First-principles data

According to r²SCAN+rVV10, the reaction Co(C5H5)* + H2 → CoH(C5H5)* + H* (with that H on an atom that held the fragment) on a-HfO2/O-Co(C5H5)* with 6.7 OH nm⁻², formed via O-H* + CoCp2 → O-Co(C5H5)* + CpH (1.19 nm² cell) (remark: one patch of a glass that a learned potential made; the precursor's own reaction is doubtful; the reference surface relaxed to a lower form) has a q_B(reacting O, TS) from Bader charge analysis of -1.29 e and a q_B(reacting Co, TS) from Bader charge analysis of 0.88 e.